Crystal & Symmetry & Case & Functional & Volume in PBEsol [Å³ per atom] & Formation energy in PBEsol [eV per atom] \\
\hline
Zr2Ta3Ge4 & P21/c & compare: elements & PBEsol & 17.08 & -0.700 \\